First-principles data

rev-vdW-DF2 run on cyclic adsorbate cyclo[C(CHCH)CHCHCHCHCH] on a Ru(10-15) slab finished: d(C_ads–Ru_surf), shortest = 2.07 Å, r_max(C–C), adsorbate-internal bonds = 1.46 Å